compound	space group	system	functional	remark	result
Sc₂ZnAl	Fm3̄m	neutral zinc-on-aluminum antisite, 32-atom simulation cell	DFT (PBEsol)	-	mean outward displacement of first-shell atoms from the defect site -0.034 Å; maximum host-atom displacement Δr_max 0.034 Å
ordered GeS₀.₂₅Se₀.₂₅Te₀.₅	Pm	neutral selenium-on-tellurium antisite (site 1 of 2), biaxially strained by -1.5% in the (010) plane (ordered-cell indices), supercell of 32 atoms	DFT (PBEsol)	-	mean outward displacement of first-shell atoms from the defect site -0.077 Å; maximum host-atom displacement Δr_max 0.114 Å
PtSeTe	P3m1	neutral Se-on-Pt antisite, 27-atom cell	r2SCAN meta-GGA	-	mean outward displacement of first-shell atoms from the defect site 0.174 Å; maximum host-atom displacement Δr_max 0.427 Å
Ti₃CN₂	I4/mmm	neutral carbon vacancy, 30-atom simulation cell	DFT (PBEsol)	-	mean outward displacement of first-shell atoms from the defect site 0.095 Å; maximum host-atom displacement Δr_max 0.144 Å
HfZrCN	R3m	neutral carbon vacancy, 28-atom simulation cell	DFT (PBEsol)	-	mean outward displacement of first-shell atoms from the defect site 0.089 Å; maximum host-atom displacement Δr_max 0.096 Å
ordered Ge₀.₅Si₀.₅O₂	I4₁md	neutral silicon-on-germanium antisite, 48-atom simulation cell	DFT (PBEsol)	-	mean outward displacement of first-shell atoms from the defect site -0.072 Å; maximum host-atom displacement Δr_max 0.079 Å
TiNbMoSi₆	P2	neutral niobium vacancy, 36-atom simulation cell	r2SCAN meta-GGA	-	mean outward displacement of first-shell atoms from the defect site -0.071 Å; maximum host-atom displacement Δr_max 0.158 Å
BaAg2As2	I4/mmm	neutral Ba vacancy, 25-atom cell	DFT (PBE)	-	mean outward displacement of first-shell atoms from the defect site -0.053 Å; maximum host-atom displacement Δr_max 0.142 Å
boron nitride	Cmc2₁	neutral nitrogen vacancy, 32-atom supercell at -3% (101̄0) epitaxial strain	DFT (PBEsol)	-	mean outward displacement of first-shell atoms from the defect site -0.018 Å; maximum host-atom displacement Δr_max 0.123 Å
Sn2GeSi5	R3m	neutral Si-on-Ge antisite, 32-atom cell	r2SCAN meta-GGA	-	mean outward displacement of first-shell atoms from the defect site -0.034 Å; maximum host-atom displacement Δr_max 0.042 Å
WTi3O8	Cmmm	neutral Ti vacancy (site 1 of 2), 24-atom cell	DFT (PBEsol)	-	mean outward displacement of first-shell atoms from the defect site 0.124 Å; maximum host-atom displacement Δr_max 0.159 Å
Bi2Sb2STe5	P1	neutral Te vacancy (site 1 of 5), 30-atom cell	DFT (PBEsol)	-	mean outward displacement of first-shell atoms from the defect site -0.111 Å; maximum host-atom displacement Δr_max 0.407 Å
zinc germanium nitride	R3m	neutral germanium-on-zinc antisite, 28-atom simulation cell	DFT (PBE)	-	mean outward displacement of first-shell atoms from the defect site -0.112 Å; maximum host-atom displacement Δr_max 0.121 Å
Ga2PAs	Cm	neutral P vacancy (site 1 of 2), 32-atom cell	r2SCAN meta-GGA	-	mean outward displacement of first-shell atoms from the defect site -0.164 Å; maximum host-atom displacement Δr_max 0.732 Å
TaW3GeSi7	Cm	neutral Si vacancy (site 6 of 7), 36-atom cell	DFT (PBE)	-	mean outward displacement of first-shell atoms from the defect site 0.000 Å; maximum host-atom displacement Δr_max 0.094 Å
ordered Ga₀.₆Al₀.₄N	Cm	neutral aluminum-on-gallium antisite (site 3 of 3), 30-atom simulation cell	DFT (PBEsol)	-	mean outward displacement of first-shell atoms from the defect site -0.049 Å; maximum host-atom displacement Δr_max 0.051 Å
molybdenum phosphide	P3m1	neutral phosphorus vacancy, 36-atom simulation cell	DFT (PBE)	-	mean outward displacement of first-shell atoms from the defect site 0.013 Å; maximum host-atom displacement Δr_max 0.054 Å
NaSbO3	Fd-3m	neutral Sb vacancy, 40-atom cell	DFT (PBE)	-	mean outward displacement of first-shell atoms from the defect site 0.278 Å; maximum host-atom displacement Δr_max 0.522 Å
Ga₂AlN₃	P3m1	neutral gallium vacancy (site 4 of 4), 48-atom simulation cell	DFT (PBEsol)	-	mean outward displacement of first-shell atoms from the defect site 0.176 Å; maximum host-atom displacement Δr_max 0.223 Å
IGZO	R3m	neutral oxygen vacancy (next to 1 Ga and 3 In), 28-atom simulation cell	DFT-LDA	-	mean outward displacement of first-shell atoms from the defect site -0.017 Å; maximum host-atom displacement Δr_max 0.089 Å
TiW2	Cmmm	neutral W-on-Ti antisite, 36-atom cell	DFT (PBE)	doubtful: the result may have an error that comes from the set-up or the analysis	mean outward displacement of first-shell atoms from the defect site -0.003 Å
Re₇B₃	P6₃mc	neutral boron vacancy, 40-atom simulation cell	DFT (PBEsol)	-	mean outward displacement of first-shell atoms from the defect site -0.042 Å; maximum host-atom displacement Δr_max 0.063 Å
Sc2InN3	C2/m	neutral Sc vacancy (site 2 of 3), 24-atom cell	DFT (PBE)	-	mean outward displacement of first-shell atoms from the defect site 0.149 Å; maximum host-atom displacement Δr_max 0.150 Å
ordered LiTa₀.₅Nb₀.₅O₃	R3	neutral lithium vacancy (site 1 of 2), 40-atom simulation cell	DFT (PBE)	-	mean outward displacement of first-shell atoms from the defect site 0.115 Å; maximum host-atom displacement Δr_max 0.158 Å